the reaction NH₃* + F* → NH₂* + HF* on the Pt(111) surface was studied in harmonic transition-state theory on optB88-vdW//rev-vdW-DF2 (remark: the same calculation in rev-vdW-DF2 missed its lab check on barriers; a lower minimum lies just before the saddle), where its base-10 logarithm of the per-site forward rate constant in s⁻¹ at 200 °C and unit coverages equals 7.7, its base-10 logarithm of the per-site forward rate constant in s⁻¹ at 300 °C and unit coverages equals 8.5 and its base-10 logarithm of the per-site forward rate constant in s⁻¹ at 400 °C and unit coverages equals 9.1. Within PBEsol ΔSCF on HSE06 geometries, a Si atom (bonded to 3 O at 1.61 to 1.65 Å and 1 Si at 2.41 Å; 1.3 Å from the defect's centre; 3.6 Å into the amorphous SiO2 from the interface at the Si face (0001) of 4H-SiC) at an O vacancy (charge 0; 2.7 Å into the amorphous SiO2 from the interface at the Si face (0001) of 4H-SiC) in a stack of SiO2 on the polar faces of 4H-SiC (remark: atoms' shifts narrowly missed their lab check; one small model of the interface; the frozen core made Si's shifts 12% too large in test molecules; includes this model's interface dipole) is found to have a Si 2p core-level shift relative to the mean binding energy inside defect-free 4H-SiC of 1.38 eV, an initial-state part of ΔE_B(Si 2p) w.r.t. the mean E_B of interior sites in 4H-SiC with the defect absent of 0.28 eV and a final-state shift ΔE_final(Si 2p) vs. the mean line inside defect-free 4H-SiC of 1.10 eV. An O atom (bonded to 4 In; 3.55 Å from the defect) (the higher in coupling of 2 such) at interstitial H (charge -1; as H on metal; nearest metals In at 1.8 Å, Zn at 1.9 Å, In at 2.8 Å, Zn at 2.9 Å and In at 2.9 Å) in amorphous In-Zn oxide (In:Zn = 5:1) was studied in HSE06 on r2SCAN geometries (remark: such values missed their lab check; a learned potential made the glass; usually not the lowest form at this charge), where its C_Q (e²qQ/h) of ¹⁷O equals 3.29 MHz. A W dopant on a Ga site (W_Ga) in zinc-blende gallium arsenide (charge 0, spin 1/2, about D2d symmetry, nucleus: As with 4 Ga at 2.45 to 2.46 Å, 6.17 Å from the atom with the most spin, mean of 4 alike) was studied in hybrid DFT (HSE06) (remark: the ground state is unsure), where its arsenic-75 quadrupolar coupling constant C_Q equals 5.65 MHz, its η_Q equals 0.09, its Voronoi spin population of the atom equals 0.004 electrons and its l = 1 component of the spin population in the atom's PAW sphere equals 0.002 electrons. Within DFT (r2SCAN), a Zn atom (bonded to 4 O; 3.21 Å from the defect) at an O vacancy (charge 0; the missing O was bonded to 2 In and 1 Zn; nearest metals In at 1.9 Å, Zn at 2.3 Å, Zn at 2.6 Å, In at 2.7 Å and Zn at 3.2 Å) in amorphous oxide with a metal composition of In:Ga:Zn = 2:1:2 (remark: not checked against measurements; a learned potential made the glass; it may ionize in a larger cell; with the core hole its sign may differ) is found to have an initial-state contribution to the Zn 1s binding energy shift from the average over Zn atoms in the defect-free film of 0.16 eV and an initial-state ΔBE(Zn 1s) vs. the same atom without the defect of 0.01 eV. Within r2SCAN molecular dynamics, the recoil ejection of HfCl3 from the surface of initially clean a-HfO₂ carrying 5.0 HCl per square nanometre (kick along the outward normal to the group HfCl3 as a whole with ligands that it shared with its neighbours, which has 3 Hf-O and 2 Cl-Hf bonds to the surface and whose Hf lies 2.27 Å below the highest atom, 1.19 nm² cell at 0 K, one trajectory after a recoil of 11.77 eV, the departing fragment being the kicked atoms with any ligands that hung on them, less any that have broken away) (remark: may be off, as the trajectory didn't conserve energy well; a learned potential made the glass) is found to have a magnetic moment within the departing fragment's atomic spheres at 231.97 fs of 0.00 Bohr magnetons, a magnetic moment within the departing fragment's atomic spheres at 280.81 fs of 0.00 Bohr magnetons and a magnetic moment within the departing fragment's atomic spheres at 336.7 fs of 0.00 Bohr magnetons. Within PBEsol on r2SCAN+rVV10 geometries, N_O at the 180° domain wall on (010) in polar orthorhombic HfO₂ (space group Pca2_1) (with the tetragonal pattern kept and the polar layers in register, at -2% biaxial strain across the polar axis, charge -1, defect at (0.25, 0.75, 0.25) of the non-polar parent's cell, 3-fold O site, one defect per 52 Å² of wall, wall moving with oxygen staying in its cation tetrahedron) (remark: not checked against measurements; the wall slides freely from some places; uncorrected for its images' field, which can attract the wall) is found to have a highest overall energy barrier for domain-wall motion past the defect in the easier direction of 0.523 eV and an overall barrier to wall passage through the defect, higher-barrier direction of 0.523 eV. Within r2SCAN+rVV10, the band of the N-H stretch of hydrogen-bonded NH2 bonded to Hf and Si (one mode per cell) at the reacting site after the step N-H* + HfCl4 → N-HfCl3* + HCl on β-Si₃N₄(0001) with 6.0 NH₂/nm² and 6.0 NH/nm² (1.5 nm² cell) (remark: such values missed their lab check in r2SCAN+rVV10; the product may have lower forms) is found to have a harmonic frequency of 3320 1/cm and a harmonic wavenumber ν̃ of the deuterated analogue (D instead of H) of 2412 1/cm. the reaction CH3CNCH2* → CH3CNCH* + H* on Co/Si-terminated CoSi2(110) was studied in optB88-vdW//rev-vdW-DF2 (remark: not checked against measurements), where its ΔE of reaction with adsorbates at infinite separation equals 0.43 eV. the gas-phase reaction Ag(C5Me5) → Ag + C5Me5 was studied in a collision-limit estimate on ωB97M-V//PBE0-D3(BJ) (remark: not checked against measurements), where its log10 of the upper limit to the high-pressure-limit rate constant (s⁻¹) at 200 °C equals 4.1, its log10 of the upper limit to the high-pressure-limit rate constant (s⁻¹) at 300 °C equals 6.2 and its log10 of the upper limit to the high-pressure-limit rate constant (s⁻¹) at 400 °C equals 7.6. Within rev-vdW-DF2, HCHO* → HCO* + H* on Ru(0001) precovered with 1.3 dmbd nm⁻² (1.59 nm² cell, dmbd: 2,3-dimethylbutadiene) (remark: this method missed its lab check on clean surfaces' barriers) is found to have an E_TS − E_IS, with the adsorbed reactant as initial state of 0.16 eV. A surface Al atom (bonded to 4 O, and to N of the adsorbate; 1.7 Å below the adsorbate-free surface's top heavy atom) beside intact adsorbed ZrCp(NMe2)3 on am-Al₂O₃ with a surface OH concentration of 7.2 per nm² (coverage 0.45 per nm²) was studied in r2SCAN+rVV10 (remark: one small patch, and a learned potential made the glass; the surface is metastable, as it has a lower form; at best metastable, as a reacted form is lower; a bond of the surface opens), where its smallest bond length d(Al–O) equals 1.83 Å, its distance from Al to its farthest bonded O neighbor equals 1.99 Å and its d(Al–N_ads) equals 1.98 Å. Within CCSD(T)//ωB97X-D3(BJ), the reaction of IrCl(CO)₃ with SiH₂Cl₂ to form Ir(SiHCl₂)(CO)₃ and HCl in the gas phase (remark: not checked against measurements) is found to have an enthalpy of reaction at 298 K of 22.2 kJ/mol. An O atom (bonded to 4 In at 2.13 to 2.32 Å) in amorphous In-Zn-O with In:Zn = 1:1 (defect-free, quenched sample 7) was studied in HSE06 on r2SCAN geometries (remark: such values missed their lab check; a learned potential made the glass), where its C_Q (e²qQ/h) of ¹⁷O equals -3.24 MHz. wurtzite-type Al₀.₆₇Sc₀.₃₃N containing 4.17 at.% substitutional phosphorus on an anion basis (stress-free, one quasi-random Al32Sc16P2N46 cell, uniform polarization reversal through the layered hexagonal structure) was studied in DFT (LDA) (remark: not checked against measurements), where its ferroelectric switching barrier equals 110.7 meV per formula unit, its E_reversed − E_initial (dopants fixed in place) equals 3.0 meV per formula unit and its spontaneous polarisation along c, taken as half the switched charge equals 108.9 μC/cm². A surface Ti atom (bonded to 5 O, and to Br of the adsorbate; 1.6 Å below the adsorbate-free surface's top heavy atom; one of 4 alike) beside intact adsorbed HfBr4 on hydroxylated anatase TiO2(001), with 4.7 terminal OH per nm² (coverage 0.78 per nm²) was studied in r2SCAN ΔSCF on r2SCAN+rVV10 geometries (remark: its lab check passed, but had no case like this; the real surface's full reconstruction is left out; less sure for a transition metal in a compound), where its initial-state contribution to the Ti 2p3/2 core-level shift relative to the substrate peak equals -0.51 eV. antipolar o-HfO₂ (Pbca) doped with 6.25 cat.% Sc and with H on 3.12% of the anion sites (stress-free, one quasi-random Hf30Sc2O62H2 cell) was studied in r2SCAN+rVV10, where its average AIM (Bader) charge of Sc equals 2.11 e, its average AIM (Bader) charge of Hf equals 2.73 e, its average AIM (Bader) charge of O equals -1.36 e and its average AIM (Bader) charge of H equals -0.66 e. the third transition state in the aqueous oxidation of the Si-Si bond of Si(AsH2)(SiH3)(OH)-SiH3 (a cluster model of silicon with arsenic) by H2O2 (3 further explicit waters, etchant at 1 mol/L, multistep oxidation; at this point: Si-O forms, Si-Si breaks, O-O breaks and 3 H transfers) was studied in B3LYP-D4/C-PCM, where its internuclear distance of the scissile Si–Si bond to the leaving group equals 2.469 Å and its magnitude of the imaginary wavenumber equals 357 1/cm. Within r2SCAN+rVV10 on r2SCAN geometries, one impact of a neutral 25 eV Ar atom on low-cristobalite SiO₂(101) carrying 4.9 non-geminal silanols per nm², with 2.5 HCl per nm² added (incident along the normal, on a line that passes 1.64 Å from O 0.3 Å below the top and 1.97 Å from H at the top, slab at 0 K) (remark: not checked against measurements; a longer run might end differently; one trajectory, not a mean) is found to have an E_final − E_initial (relaxed slab + outgoing species at rest vs. untouched slab + free projectile) of 1.26 eV. Within PBEsol ΔSCF on r2SCAN+rVV10 geometries, a surface Pd atom (bonded to 9 Pd, and to Cl of the adsorbate; level with the adsorbate-free surface's top heavy atom; one of 3 alike) beside reacted ClF3 (split into Cl (on Pd) and 3 × F (on Pd)) on clean Pd(111) surface (coverage 0.95 per nm²) (remark: its lab check passed, but had no case like this; other products may be lower) is found to have a Pd 3d5/2 core-level binding energy relative to E_F (calibrated against one experimental peak) of 334.99 eV and a Pd 3d5/2 BE shift from the substrate signal of -0.09 eV. Within ωB97X-D3(BJ), the pre-reactive complex in the gas-phase reaction of Al(CH₃)₂Cl with CH₃C(O)OH forming Al(CH₃C(O)O)(CH₃)₂ and HCl (singlet) is found to have a d(Al–Cl) for the bond broken by the reaction of 2.22 Å, a MBO(Al–Cl) for the bond broken during the reaction of 0.83, a d(H–O) for the bond broken by the reaction of 1.01 Å, a MBO(H–O) for the bond broken during the reaction of 0.84, a r_Al–O (bond formed during the reaction) of 1.92 Å and a Mayer bond order for the aluminum–oxygen bond established in the course of the reaction of 0.53. Within r2SCAN+rVV10, a rearranged form of bare C54-TiSi₂(001), after adsorbing 11.5 O per nm² (1.57 nm² cell) (remark: a rebuilt layer, which a real surface needn't reach; r2SCAN+rVV10's magnetism here may be an artefact) is found to have a work function of 4.50 eV and a work-function difference, modified minus unmodified surface of -0.01 eV. The Sb–S complex (Sb_Si–S_Si) in silicon-I (charge 0, spin 1/2, about C3v symmetry, nucleus: Si with 4 Si at 2.36 to 2.37 Å, 5.87 Å from the atom with the most spin, mean of 6 alike) was studied in DD-PBE0 on HSE06 geometries (remark: the cell is far too small for this state; the isotropic part lacks core polarization), where its isotropic ²⁹Si hyperfine parameter A_iso equals -19.9 MHz and its anisotropic HF interaction constant b for ²⁹Si (defined by A∥ = a + 2b) equals -0.43 MHz. Within DFT (r2SCAN), an O atom (bonded to 2 In and 1 Ga; 3.56 Å from the defect) at an O vacancy (charge 0; the missing O was bonded to 3 In and 1 Zn; nearest metals In at 1.8 Å, In at 2.1 Å, Zn at 2.4 Å, In at 2.4 Å and Ga at 2.9 Å) in amorphous oxide with a metal composition of In:Ga:Zn = 3:1:1 (remark: not checked against measurements; a learned potential made the glass; with the core hole its sign may differ) is found to have an initial-state contribution to the O 1s binding energy shift from the average over O atoms in the defect-free film of -0.23 eV and an initial-state ΔBE(O 1s) vs. the same atom without the defect of 0.06 eV.